compound & symmetry & functional & result \\
\hline
Zr2Ir6B & Fm-3m & r²SCAN & average Zr Bader charge 1.91 e; average Ir Bader charge -0.68 e; average B Bader charge 0.23 e \\
trigonal RuBaPoO$_6$ & #149 & r²SCAN & average Ba Bader charge 1.71 e; average Ru Bader charge 2.12 e; average Po Bader charge 2.64 e; average O Bader charge -1.08 e \\
LiSH·H2O & C2/m & r2SCAN+rVV10 & average Li Bader charge 0.90 e; average O Bader charge -1.32 e; average H Bader charge 0.39 e; average S Bader charge -0.74 e \\
YB12H12 & C2/c & r²SCAN & average Y Bader charge 1.68 e; average B Bader charge 0.49 e; average H Bader charge -0.63 e \\
BiMgFeO5 & P21/c & r2SCAN+U & average Bi Bader charge 2.58 e; average Mg Bader charge 1.77 e; average Fe Bader charge 1.89 e; average O Bader charge -1.25 e \\
6H-CrBaO$_3$ & - & r2SCAN+U & average Ba Bader charge 1.60 e; average Cr Bader charge 2.02 e; average O Bader charge -1.21 e \\
Ag4AuZn2 & Pbam & r²SCAN & average Ag Bader charge -0.03 e; average Au Bader charge -0.57 e; average Zn Bader charge 0.35 e \\
tetragonal RhNbTi$_2$ & #123 & r²SCAN & average Ti Bader charge 1.12 e; average Nb Bader charge -0.65 e; average Rh Bader charge -1.58 e \\